Calculated properties

Within RPBE ΔSCF on r2SCAN+rVV10 geometries, a Cl atom (bonded to 3 Ru of the surface; one of 2 alike) of reacted Si(nPr)Cl3 (split into C3H7ClSi (on O and Ru) and 2 × Cl (on Ru)) on Ru(0001) with a quarter monolayer of atomic oxygen adsorbed at hcp hollows in a (2×2) arrangement (coverage = 0.99/nm2) (remark: not checked against measurements; other products may be lower) is found to have a core-level Cl 2p3/2 binding-energy shift (relative to Cl bonded to Si in gaseous Si(nPr)Cl3, after adding the adsorbate-free surface's work function) of -2.47 eV.

Within HSE06 ΔSCF on r2SCAN+rVV10 geometries, a Cl atom (in Cl3H3MoN2; bonded to Mo; one of 2 alike) of the adsorbed product of the step O-MoCl4* + N2H4 → O-MoCl3(NHNH2)* + HCl (earlier: MoCl5 binds at O-H and loses Cl as HCl) on α-cristobalite SiO2(101) with 4.9 single silanols per nm² (coverage 0.61 per nm²) (remark: not checked against measurements; the product may have lower forms) is found to have a ΔBE(Cl 2p3/2) vs. Cl bonded to H in HCl(g) of -2.30 eV.